Task: estimate the r²SCAN+rVV10 result for the etch step HCl(g) → Cl (on 2 Ga) + H (on 1 O) (HCl splitting its H-Cl bond, starting over Ga and O) on bare (010) surface of β-Ga₂O₃ (simulation cell of 1.37 nm²) (remark: not checked against measurements; no saddle was found; the surface is metastable, as it has a lower form).
Answer: reaction barrier relative to the initial structure of the pathway 0.00 eV

Q: What does r²SCAN+rVV10 give for an F atom (bonded to C; one of 6 alike) of intact adsorbed hexafluoroacetylacetone (enol) on aminated m-HfO₂(001) with 3.8 bridging NH₂/nm² and 3.8 bridging OH/nm² (adsorption density 0.95 nm⁻²) (remark: the surface is metastable, as it has a lower form; at best metastable, as a reacted form is lower; a bond of the surface opens)?
A: The length of the F–C bond is 1.34 Å and the height along the surface normal, measured from the adsorbate-free slab's topmost heavy atom is 4.1 Å.

Q: What does HSE06 on r²SCAN+rVV10 geometries give for a free-standing (011) film of 8 cation layers cut from polar orthorhombic (Pca21) ZrO2 (polar axis c, at -3% biaxial strain, bare) (remark: not checked against measurements; includes the effect of the field from its faces' net charge; it may have no barrier to the lower form; only metastable)?
A: The (E_slab − N·E_bulk)/(2A), with E_bulk at the same strain as the slab is 1.892 J/m² and the relative energy (unstrained monoclinic P21/c bulk taken as zero) is 655.2 meV per cation.

Q: What does DFT (LDA) give for cubic zinc-blende GaN with 25% of the cations substituted by Sr and 25% by Ti (fully relaxed, single Ga₂₄Sr₁₂Ti₁₂N₄₈ SQS) (remark: not checked against measurements)?
A: The ΔE vs. wurtzite (B4) is 129.2 meV per formula unit.

Q: What does TASK on r²SCAN geometries give for AlAs (F-43m) with a substitutional tellurium concentration of 1.4×10²¹ cm⁻³ (6.25% of the arsenic sublattice) (neutral dopants in a periodic supercell, undoped r2SCAN lattice parameters, without SOC) (remark: not checked against measurements)?
A: The rms electron–defect scattering matrix element of the dopant multiplied by supercell volume Ω, for q = 1.11 Å⁻¹ at 0.00 eV from the conduction band edge is 96 eV Å³.

Q: What does hybrid DFT (HSE06) give for a Ge vacancy near the interface of SiO2 on Si0.75Ge0.25(110) strained to Si (2.8 Å into the Si0.75Ge0.25 from interface 1, at a site bonded to 4 Si, Fermi level at the VBM of Si0.75Ge0.25, against Ge) (remark: one site in one model; includes a wider rearrangement of the stack; not converged with the cell's size; not checked against measurements)?
A: The E_form(q = 0) is 3.84 eV.

Task: estimate the DFT (r2SCAN) result for the (112̄1) twin boundary of WC-structure TaN doped with H on an interstitial site (one segregated atom for every 0.66 nm² of boundary) (remark: not checked against measurements).
Answer: lowest segregation energy relative to an interstitial site in bulk TaN (negative = favored) -0.16 eV

Task: estimate the PBEsol (partly with r²SCAN force constants) + T-matrix and Boltzmann transport result for N in an interstitial position in 4H-silicon carbide (polytype 4H, defect charge -1, defect conc. 1E20/cm3, excl. free-carrier scattering, directional avg.) (remark: the same calculation in r2SCAN missed its lab check on dopants that give free carriers; the defect's scattering is probably a little low; from a small supercell, whose images affect the defect strongly).
Answer: phonon heat conductivity at a temperature of 200 K 238 W/m-K, phonon heat conductivity at a temperature of 400 K 123 W/m-K and phonon heat conductivity at a temperature of 600 K 87.0 W/m-K

Task: estimate the RPBE//rev-vdW-DF2 result for SiH₄ on Ru/Si-terminated CsCl-type RuSi(110) precovered with 14.4 F atoms per square nanometre (in-plane cell area 0.97 nm²) (remark: the same calculation in rev-vdW-DF2 missed its lab check on clean surfaces; the surface itself rearranges; an adsorbed state may be short-lived; only a state on top of the layer, and a chemisorbed one may have been missed; it may split as it lands; the layer has a lower arrangement that the search missed; may include a further rebuilding of the surface; the layer is metastable).
Answer: adsorbate binding energy (negative = attractive) 0.07 eV

Task: estimate the harmonic transition-state theory on RPBE//rev-vdW-DF2 result for the reaction Si₂H₆* → 2 SiH₃* on Si-terminated NbSi₂(101̄2) precovered with 9.1 Cl per nm² (in-plane cell area 1.53 nm²) (remark: the surface itself rearranges; the layer rearranges into a lower form than its reference; an adsorbed state may be short-lived; it may split as it lands; the layer has a lower arrangement that the search missed; counts from the reactant's rearranged layer; the top may be too high, as its layer is in a higher form than the reactant's; the search may have missed a lower arrangement of the layer; may include a further rebuilding of the surface; getting through the layer probably has a higher barrier; only an estimate, as no saddle converged; the reactant is unbound in this method, so this means little).
Answer: log10 of the rate constant of the forward reaction in s⁻¹ at 200 °C -17.2, log10 of the rate constant of the forward reaction in s⁻¹ at 300 °C -12.5 and log10 of the rate constant of the forward reaction in s⁻¹ at 400 °C -9.2

Task: estimate the ωB97M-V with measured sublimation enthalpies result for the reaction Ni(tmeda)Cl2(g) + 1/2 N2H4(g) → Ni(s) + tmeda(g) + 1/2 N2(g) + 2 HCl(g) (tmeda: tetramethylethylenediamine) (remark: this method missed its lab check).
Answer: ΔrH(298 K) 0.77 eV

Task: estimate the DFT (r2SCAN) result for the 12 O atoms (those within 4 Å of the defect) at an O vacancy holding one H (charge -1; as H on metal; the missing O was bonded to 2 Ga and 1 Zn; nearest metals Zn at 1.8 Å, Ga at 1.8 Å, Ga at 2.4 Å, Ga at 3.0 Å and Ga at 3.2 Å) in a-GaZnO (Ga:Zn = 2:1) (remark: not checked against measurements; a learned potential made the glass; it may ionize in a larger cell; metals trap two of the electrons; without the cell's charged background, about 0.2 eV higher per unit of positive charge).
Answer: mean O 1s binding energy shift in the initial-state approximation, relative to the same atoms without the defect -0.21 eV

Task: estimate the rev-vdW-DF2 result for Al(iPr-amd)I adsorbed on Al/Cu-terminated θ-CuAl2(101) (iPr-amd: N,N'-diisopropylacetamidinate).
Answer: max. C-N bond length (adsorbate) 1.51 Å and intramolecular Al–I bond length of the adsorbed species 2.54 Å

Q: What does PBEsol ΔSCF on r²SCAN geometries give for a Si-on-Hf antisite defect complexed with N at the O position in hafnon (hafnium orthosilicate) (charge -1, atom: N with 2 Si at 1.67 to 1.71 Å and 1 Hf at 2.23 Å, part of the defect) (remark: such values missed their lab check)?
A: The N 1s core-level shift with respect to N_O in the -1 charge state is 0.86 eV.

Q: What does HSE06-D3(BJ)//r²SCAN+rVV10 with a ωB97M-V cluster correction give for the etch step (*O)3Si(OH) + HF(g) + H2O(g) → (*O)3SiF + H2O(g) + H2O(g) (HF replacing OH, with H2O as the proton's relay) on α-quartz SiO2(10-10) with 7.6 vicinal silanols per nm² (1.31 nm² cell) (remark: r2SCAN+rVV10 missed its lab check on barriers; the saddle may be that of another motion)?
A: The ΔE‡ relative to the adsorbed reactants is 1.27 eV, the transition-state energy relative to the separated reactants is 0.02 eV, the E(TS) − E(adsorbed products) is 1.35 eV and the largest forward energy span between any two states of the reaction profile, including desorption is 1.38 eV.

Q: What does r²SCAN+rVV10 give for antimony tritelluride (Sb₂Te₃) (space group No. 166) (tetradymite structure, stretched along [101̄0] under uniaxial stress)?
A: The Cauchy stress at 1% tensile strain is 0.58 GPa, the Cauchy stress at 2.5% tensile strain is 1.39 GPa and the Cauchy stress at 5% tensile strain is 2.65 GPa.

Q: What does ωB97M-V/C-PCM//B3LYP-D4 give for the aqueous oxidation of the Si-H bond of Si(SiH₃)(OH)₂-H (a cluster model of silicon) by peracetic acid with HF (3 additional explicit water molecules, 1 M preassociated etchant, stepwise oxidation) (remark: this method missed its lab check)?
A: The Gibbs energy of activation at 25 °C taken as the largest increase from the reactants or any preceding minimum is 108.9 kJ mol⁻¹ and the log10 k (Eyring, per bond, k in s⁻¹, 25 °C, 1 M preassociated etchant) is -6.3.

Q: What does hybrid DFT (HSE06) give for Cr on Ge's site in rutile GeO2 (space group P42/mnm) (charge -1, spin 3/2, about D2h symmetry, nucleus: Cr with 6 O at 1.94 to 1.97 Å, part of the defect and with the most spin)?
A: The ∫(ρ↑ − ρ↓) dV over the atom's Voronoi cell is 2.814 electrons, the spin-up minus spin-down s occupation in the atom's PAW sphere is 0.022 electrons, the spin-up minus spin-down p occupation in the atom's PAW sphere is 0.027 electrons and the d-projected spin magnetization within the atom's PAW sphere is 2.801 electrons.

Task: estimate the PBE0-D3(BJ)//ωB97X-D3(BJ) result for the Rh(CO)₄ + NH₃ abstraction channel of the gas-phase RhH(CO)₄ + NH₂ reaction (remark: the same calculation in ωB97M-V missed its lab check on activation energies).
Answer: enthalpy barrier at 298 K with respect to the free reactants on the doublet potential energy surface -7.7 kJ mol⁻¹

Task: estimate the HSE06 on r²SCAN geometries result for Ge on P's site at the In core of the 30° Shockley partial in InP (space group F-43m) (Burgers vector 1/6⟨112⟩, line along ⟨110⟩, glide plane (111), core structure: glide set, with its core atoms paired along the line, one defect per 16.7 Å of line) (remark: not checked against measurements; includes the potential of a charged line, which depends on the cell).
Answer: charge transition level ε(+1/-1) at the dislocation core, relative to the bulk VBM 1.08 eV

Q: What does hybrid DFT (HSE06) give for C in an interstitial position in ordered In₀.₅Al₀.₅P (space group No. 115) (remark: a lower state may be missing; this method missed its lab check)?
A: The lowest charge state that is stable is -1 e.

Q: What does r²SCAN+rVV10 give for a shorted capacitor of polar (Pca21) Hf0.5Zr0.5O2 (111) between Ru(0001) electrodes (6 cation planes thick, ordered alloy, hcp Ru strained to fit the film, abrupt single-domain model, polarization counted from cubic fluorite, with Zn in place of all the outermost cations and 1 O removed for each outermost cation at its top interface, polarized away from the top interface) (remark: not checked against measurements)?
A: The Pz(film center)/Pz(bulk) is 68 %.

Task: estimate the PBEsol on rescaled r²SCAN geometries result for an isolated [001] nanowire with a diameter of 0.43 nm, made of titanium trialuminide (Al₃Ti) (space group No. 139) (D0₂₂ structure, 8 atoms per repeat, Al₆Ti₂, 300 K, current along the wire axis) (remark: not checked against measurements; partly reconstructed from the ideal cut).
Answer: ballistic conductance 2.03 G₀, area-normalized ballistic conductance 1.08 ×10¹⁵ S/m², ballistic conductance per area normalized to the bulk value 2.15, electrical conductivity normalized to the bulk value for the same constant relaxation time 3.43 and G↑/(G↑ + G↓) in the ballistic limit (↑ = majority spin) 26 %

Q: What does r²SCAN+rVV10 give for the band of the N-C stretch of CH3 bonded to N (mixed with the C-C stretch of CH3 bonded to C; the lower in wavenumber of 2 such; 3 modes per cell) at the reacting site after the step Hf(NEtMe)4 → Hf(NEtMe)3* + NEtMe* on bare buckled-dimer Si(100)-p(2×2) surface (in-plane cell area of 1.2 nm²) (remark: the product may have lower forms)?
A: The harmonic vibrational frequency (intensity-weighted average) is 996 cm-1.